the water-solvated [Zr(H₂PO₂)(OH)₃(H₂O)₂] complex (distorted octahedral, singlet, ligand bound by 1 O; ligand, in any protonation state: hypophosphite) was studied in ωB97M-V/SMD//B3LYP-D4 with no outer waters, where its WBI(Zr–O_ligand) equals 0.51, its smallest Zr–O(hydroxide) Wiberg bond index (WBI) equals 0.84, its max. WBI(Zr–OH) equals 0.87, its lowest Zr–O(H2O) WBI equals 0.26 and its largest Zr–O(water) Wiberg bond index equals 0.30.
[Zr(H₃SiO₄)(OH)(H₂O)₆]²⁺(aq) (dodecahedral, singlet, ligand bound by 1 O, protonated at O ×3; ligand, in any protonation state: silicate) was studied in ωB97M-V/SMD//B3LYP-D4 with no outer waters, where its WBI(Zr–O_ligand) equals 0.79, its WBI of the Zr–O(hydroxide) bond equals 0.90, its lowest Zr–O(H2O) WBI equals 0.29 and its largest Zr–O(water) Wiberg bond index equals 0.34.